r2SCAN+D3 run on H6OSiF2 (R3) finished: density = 1.58 g cm⁻³
r2SCAN+rVV10 run on SmBi (Fm-3m) finished: density = 9.12 g cm⁻³, decomposition energy ΔE_d (compound minus competing phases) = -250 meV/atom, Fermi-level density of states = 0.12 per eV per atom
r2SCAN run on Na2Si2S5 (Cmcm) finished: density = 2.06 g cm⁻³, decomposition energy ΔE_d (compound minus competing phases) = -17 meV/atom, cohesive energy (E_coh) = 3.98 eV per atom; vs expt.: Na2Si2S5 (orthorhombic): density = 2.09 g/cm³ (experimental density)
r2SCAN run on Th3Pb7Si6O25 (P1) finished: density = 7.41 g cm⁻³, decomposition energy ΔE_d (compound minus competing phases) = 31 meV/atom, cohesive energy (E_coh) = 6.02 eV per atom
r2SCAN+rVV10 run on CdHg4O5 (Ama2) finished: density = 10.63 g cm⁻³, decomposition energy ΔE_d (compound minus competing phases) = 19 meV/atom, cohesive energy (E_coh) = 2.46 eV per atom
r2SCAN run on La3Ni2O7 (I4/mmm) finished: density = 7.19 g cm⁻³, decomposition energy ΔE_d (compound minus competing phases) = 1 meV/atom, cohesive energy (E_coh) = 6.18 eV per atom, Fermi-level density of states = 0.14 per eV per atom
r2SCAN run on scandium(III) sulfide (Fddd), nonmagnetic calculation finished: density = 2.89 g cm⁻³, cohesive energy (E_coh) = 5.58 eV per atom; vs expt.: Sc2S3 (Fddd): cohesive energy = 5.71 eV per atom (heats of formation); Sc2S3 (orthorhombic, Fddd): density = 2.91 g/cm³ (298 K)
r2SCAN run on MoLiRb2Cl6 (R3) finished: density = 3.08 g cm⁻³, decomposition energy ΔE_d (compound minus competing phases) = 6 meV/atom, cohesive energy (E_coh) = 3.49 eV per atom
r2SCAN run on copper(III) fluoride (I4/mcm) finished: density = 4.08 g cm⁻³, decomposition energy ΔE_d (compound minus competing phases) = 28 meV/atom, cohesive energy (E_coh) = 3.27 eV per atom
r2SCAN run on La2Rh7 (R-3m) finished: density = 10.34 g cm⁻³, decomposition energy ΔE_d (compound minus competing phases) = 10 meV/atom, cohesive energy (E_coh) = 5.59 eV per atom, Fermi-level density of states = 0.92 per eV per atom
r2SCAN run on MnNiSr2O5 (P4/mmm) finished: density = 5.74 g cm⁻³, cohesive energy (E_coh) = 5.18 eV per atom
r2SCAN run on CrCoPr2O6 (P21/c) finished: density = 7.19 g cm⁻³, decomposition energy ΔE_d (compound minus competing phases) = -7 meV/atom